Calculated properties

amorphous phase of InGaZnO4 (270 K/ps quench), O atom (bonded to 1 In, 1 Ga and 1 Zn; 3.99 Å from the defect) at interstitial H (charge +1; as a hydroxyl; nearest metals Zn at 2.4 Å, Zn at 2.6 Å, In at 2.7 Å, Ga at 3.0 Å and In at 3.0 Å) by LAK on r2SCAN geometries (remark: such values missed their lab check; a learned potential made the glass; includes a lasting rearrangement of the glass) -> C_Q (e²qQ/h) of ¹⁷O 4.60 MHz